Simulation summary

| formula | symmetry | system | method | remark | result |
|---|---|---|---|---|---|
| glassy Ta₃N₅ | - | one H2O molecule, min.-energy site, 1 cell, d(center–nearest atom) = 2.25 Å in pristine glass, min. contact d(H···N) = 1.71 Å | r²SCAN on r²SCAN+rVV10 geometries | not checked against measurements; a learned potential made the glass; for the intact gas, which may also react with the glass | binding energy of the dissolved species in the host (free gas as zero, negative if bound) -0.19 eV |
| extra lithium atom in compacted amorphous SiO₂ | - | charge state 0, averaged over the lowest-energy site in each cell | r²SCAN | not checked against measurements; the glass is a bond-switching model; charge or spin leaves the guest in some cells | dissolution energy relative to bulk Li 0.17 eV; E_sol vs. isolated Li atom -1.40 eV |
| ruthenium interstitial in amorphous Nb₂O₅ | - | q = +3 e, Fermi level in mid-gap, arithmetic mean over the global-minimum sites of the cells | PBEsol on r²SCAN geometries | not checked against measurements; a learned potential made the glass; the glass settled further in some cells | dissolution energy relative to bulk Ru 0.08 eV; E_sol vs. isolated Ru atom -7.69 eV |
| Ni | Fm3̄m | Cl trapped at a vacancy, FM state, Cl 12-fold coordinated to Ni, vacancy formation energy included, Cl chemical potential from Cl₂(g) | r²SCAN on rescaled RPBE geometries | not checked against measurements; this functional tends to overestimate metals' moments | solution energy without ZPE correction 2.39 eV; energy of solution E_sol corrected for zero-point vibrations using RPBE frequencies 2.40 eV |
| OsAl | Pm-3m | N trapped at a vacancy of Al, N next to 2 Al and 3 Os, one Os atom moved from its own site to a site of Al, including the vacancy's formation, N taken from N2 gas, removed Al referred to the pure element | PBEsol on rescaled r²SCAN geometries | not checked against measurements | solution energy without ZPE correction 3.26 eV; zero-point-corrected dissolution energy (zero-point term from r²SCAN) 3.30 eV |
| NiSi | Pnma | interstitial lithium atom (Liᵢ) | r²SCAN | not checked against measurements | dissolution energy of Li, referenced to bulk Li 1.62 eV |
| excess Cu atom in BPSG with B:P:Si = 3:2:14 | - | q = +2 e, Fermi level in mid-gap, arithmetic mean over the global-minimum sites of the cells | PBEsol on r²SCAN geometries | not checked against measurements; the glass is a bond-switching model | dissolution energy relative to bulk Cu 4.21 eV; E_sol vs. isolated Cu atom 0.14 eV |
| methyl-terminated OSG (SiCOH) with Me/Si ≈ 0.33 (Si₃₀C₁₀O₅₅H₃₀ cell) | - | one NH3 molecule, min.-energy site, 1 cell, d(center–nearest atom) = 2.22 Å in pristine glass, min. contact d(N···Si) = 2.01 Å | rev-vdW-DF2 on r²SCAN+rVV10 geometries | not checked against measurements; the glass is a bond-switching model | binding energy of the dissolved species in the host (free gas as zero, negative if bound) -0.33 eV |
| amorphous SiO2 | - | one NO molecule, at one cell's lowest site, centred 2.96 Å from the nearest atom of the undisturbed glass, closest contact N to O 2.77 Å | PBE0-D3(BJ) on r²SCAN+rVV10 geometries | not checked against measurements; a learned potential made the glass; the search can miss sites where the gas takes an electron or reacts | binding energy of the dissolved species in the host (free gas as zero, negative if bound) -0.26 eV |
| Al₃Ni₂ | P3̄m1 | H trapped at a vacancy of Ni, H adjacent to 2 Al, relative to the defect-free crystal and gas-phase H₂, pure Ni as reservoir for the removed Ni | RPBE on rescaled r²SCAN geometries | not checked against measurements | solution energy without ZPE correction 2.16 eV; zero-point-corrected dissolution energy (zero-point term from r²SCAN) 2.18 eV |
| amorphous carbon-doped silicon oxide (SiCOH) with a methyl/Si molar ratio of unity (represented by Si₂₂C₂₂O₃₃H₆₆) | - | one CO molecule, min.-energy site, 1 cell, d(center–nearest atom) = 2.43 Å in pristine glass, min. contact d(O···H) = 2.67 Å | PBE0-D3(BJ) on r²SCAN+rVV10 geometries | not checked against measurements; the glass is a bond-switching model | binding energy of the dissolved species in the host (free gas as zero, negative if bound) -0.22 eV |
| Mo | Im3̄m | interstitial fluorine atom (Fᵢ), ground-state configuration, F adjacent to 4 Mo, F₂ gas as the F reservoir | r²SCAN+rVV10 on rescaled r²SCAN geometries | not checked against measurements | solution energy without ZPE correction 1.40 eV; zero-point-corrected dissolution energy (zero-point term from r²SCAN) 1.46 eV |
| ZrN | Fm3̄m | Cl trapped at a vacancy of Zr, 6 N and 4 Zr around Cl, counting Zr vacancy formation relative to pure Zr, Cl supplied by HCl with loss of H₂ | r²SCAN | not checked against measurements | solution energy without ZPE correction 6.43 eV; ZPE-corrected solution energy 6.43 eV |
| WN | Pm3̄m | interstitial manganese atom (Mnᵢ) | PBEsol on r²SCAN geometries | not checked against measurements | dissolution energy of Mn, referenced to bulk Mn -0.07 eV |
| hydrogenated a-SiCN containing 39 atom % H (Si₃₆N₂₂C₂₈H₅₄ supercell) | - | one NH3 molecule, min.-energy site, 1 cell, d(center–nearest atom) = 2 Å in pristine glass, min. contact d(N···H) = 1.90 Å | rev-vdW-DF2 on r²SCAN+rVV10 geometries | not checked against measurements; the glass is a bond-switching model | binding energy of the dissolved species in the host (free gas as zero, negative if bound) -0.55 eV |
| H-free amorphous silicon oxycarbide (9% C) with one extra Al atom | - | q = +1 e, Fermi level in mid-gap, arithmetic mean over the global-minimum sites of the cells | r²SCAN | not checked against measurements; the glass is a bond-switching model; the glass settled further in some cells | dissolution energy relative to bulk Al 0.53 eV; E_sol vs. isolated Al atom -3.06 eV |
| Ti₅Si₃ | P6₃/mcm | gold substituting for titanium (Au_{Ti}), most favorable crystallographically distinct site, rich conditions limited only by the pure elements or spontaneous vacancies, no other intermetallics or compounds included | PBEsol on r²SCAN geometries | not checked against measurements | dissolution energy of Au from bulk Au (Ti-rich) 1.22 eV; dissolution energy of Au from bulk Au (Si-rich) -0.12 eV |
| AlCo | Pm3̄m | S trapped at a vacancy of Co, S coordinated by 8 Al and 6 Co, vacancy formation energy included, S referenced to S₂ gas and removed Co to elemental Co | PBEsol on rescaled r²SCAN geometries | not checked against measurements; run without spin, though r2SCAN would give the crystal moments | solution energy without ZPE correction 2.03 eV; zero-point-corrected dissolution energy (zero-point term from r²SCAN) 2.04 eV |
| H-free amorphous silicon oxycarbide (9% C) with one extra Ca atom | - | q = +2 e, Fermi level in mid-gap, arithmetic mean over the global-minimum sites of the cells | PBEsol on r²SCAN geometries | not checked against measurements; the glass is a bond-switching model | dissolution energy relative to bulk Ca -1.99 eV; E_sol vs. isolated Ca atom -4.09 eV |
| extra Al atom in methyl-doped organosilicate glass (SiCOH) at one CH3 to three Si | - | q = +2 e, Fermi level in mid-gap, arithmetic mean over the global-minimum sites of the cells | PBEsol on r²SCAN geometries | not checked against measurements; the glass is a bond-switching model | dissolution energy relative to bulk Al 3.31 eV; E_sol vs. isolated Al atom -0.50 eV |
| interstitial La in amorphous BN with sp²-hybridized bonding | - | q = +3 e, Fermi level in mid-gap, arithmetic mean over the global-minimum sites of the cells | HSE06 on r²SCAN geometries | not checked against measurements; the glass is a bond-switching model; the glass settled further in some cells | E_sol vs. isolated La atom -5.35 eV |
| interstitial Mo atom in porous organosilicate glass (SiCOH) with two methyls per three Si atoms | - | q = +2 e, Fermi level in mid-gap, arithmetic mean over the global-minimum sites of the cells | HSE06 on r²SCAN geometries | not checked against measurements; the glass is a bond-switching model | E_sol vs. isolated Mo atom -0.15 eV |
| RuSi | Pm3̄m | interstitial sulfur atom (Sᵢ), ground-state configuration, S adjacent to 2 Si and 4 Ru, for H₂S reacting to give dissolved S and free H₂ | PBEsol on rescaled r²SCAN geometries | not checked against measurements; the small cell strains the interstitial, raising its energy | solution energy without ZPE correction 6.49 eV; zero-point-corrected dissolution energy (zero-point term from r²SCAN) 6.43 eV |
| an extra La atom in hydrogenated amorphous silicon carbonitride (SiCN:H) with 39% H | - | charge +1, Fermi level at mid-gap, mean over cells' lowest sites | DD-PBE0 on r²SCAN geometries | not checked against measurements; the glass is a bond-switching model | E_sol vs. isolated La atom -4.79 eV |